First-principles data

two-layer MoSSe stack with atomic planes S, Mo, Se, Se, Mo, S from bottom to top, under interlayer sliding from AbA BcB into AbA CaC stacking, at 4 GPa vertical pressure, sites listed from the bottom up, capitals for anions by optB86b-vdW (remark: not checked against measurements; sensitive to the choice of valence shells) -> interlayer sliding barrier 38.78 meV per unit cell, sliding barrier per area ΔE/A 4.305 meV/Å^2, maximum interlayer shear stress 1162 MPa